Calculated properties

PET-MAD-S 1.6 (machine-learned potential) predicts that Ta2Nb3W (space group Cm) has a K_0 of 127 GPa. PBEsol predicts that YAu2Al2 (space group I4/mmm) has a K_0 of 112 GPa. MACE-MPA-0 (machine-learned potential) predicts that ScZrTi2P2 (space group I4mm) has a K_0 of 142 GPa. PBEsol predicts that IrRhHgGa (space group F-43m) has a K_0 of 209 GPa. PBEsol predicts that LaZn2GaGe (space group Imm2) has a K_0 of 81 GPa. r2SCAN gives Re7Os (space group P-6m2) a K_0 of 402 GPa. PBEsol gives strontium metaborate (space group Cccm) a K_0 of 102 GPa. vdW-DF3-opt2 predicts that Cs2PbF6 (space group P-3m1) has a K_0 of 26 GPa. SevenNet-0 (machine-learned potential) gives VRu3B (space group Pm-3m) a K_0 of 216 GPa. EAM (force field) predicts that Ag2Au2Al (space group C2/m) has a K_0 of 127 GPa. PBEsol predicts that TiOsTe (space group F-43m) has a K_0 of 175 GPa. r2SCAN gives LuScSi2O7 (space group C2) a K_0 of 166 GPa. PBEsol gives ZrTiPdIn (space group P4mm) a K_0 of 123 GPa. r2SCAN gives BeInAlTe2Se2 (space group C2) a K_0 of 41 GPa. HSE06 predicts that Li2HfWO6 (space group R-3) has a K_0 of 148 GPa. LDA predicts that KSnAs (space group P3m1) has a K_0 of 31 GPa.